{"formula": "ZnGeCl6", "case": "atomically thin sheet", "xc": "LDA", "ionization potential [eV]": 7.84}
{"formula": "W3MoS5Se3", "sg": "Pm", "case": "pressure: 6 GPa", "xc": "GFN1-xTB (tight binding)", "remark": "doubtful", "average electron effective mass [m_0]": 0.71}
{"formula": "SnSi3CGe3", "sg": "Cm", "case": "-1.5% biaxial strain in the (010) plane", "xc": "PBEsol", "largest Si–ligand distance in the first coordination shell [angstrom]": 2.549, "strain component in the direction normal to (010) [%]": 1.342}
{"formula": "In4GaNAs4", "sg": "I-4m2", "xc": "PET-OMAD-S (machine-learned potential)", "lowest Γ-point phonon frequency excluding acoustic modes (imaginary reported as negative) [1/cm]": 38.74}
{"formula": "RhCo2", "sg": "P-6m2", "xc": "LDA", "calculated VBM–CBM gap [eV]": 0.00}
{"formula": "cubic PbTiO3", "case": "pressure: 8 GPa", "xc": "PBE", "lowest Γ-point phonon frequency excluding acoustic modes (imaginary reported as negative) [1/cm]": -135.9}
{"formula": "GdCo3Ge2", "sg": "P-62m", "xc": "PBE+U", "E_f [eV per atom]": -0.41}
{"formula": "TaNb2P3", "sg": "I4/mmm", "case": "pressure: 4 GPa", "xc": "AM05", "average DOS within approximately ±0.2 eV of the Fermi level [states/eV per atom]": 0.724}